Computed values

[PET-MAD-S 1.6 (machine-learned potential)] tetragonal Ta2TiC3 (space group I4/mmm, #139), (001) slab, d_slab = 13.2 Å: surface energy = 1.26 J/m²
[DFT-LDA] MnFe2Co2 (space group Imm2), (010) surface, 3.5 Å film (remark: doubtful: it includes the strain energy of another functional's geometry): surface energy = 3.91 J/m²
[r²SCAN] orthorhombic Nb3V (space group Pmma, #51), (100) slab, d_slab = 6.4 Å (remark: doubtful: it includes the strain energy of another functional's geometry): surface energy = 2.53 J/m²
[GGA-PBEsol] VIr3 (space group Pm-3m), (111) surface, 8.8 Å film: surface energy = 2.87 J/m²